First-principles data

Crystal	Symmetry	Case	Functional	Shortest I-Ir distance [Å]	Distance of I from the nearest ideal Ir site (a vacated one) [Å]	Length of I's hop [Å]
iridium	Fm$\bar{3}$m	I$_\text{i}$ diffusion, via kick-out of Ir by I, at the highest saddle point of the 3D diffusion path, I coordinated by 4 Ir, host Ir displaced from its lattice sites	r2SCAN meta-GGA	2.24	1.33	1.29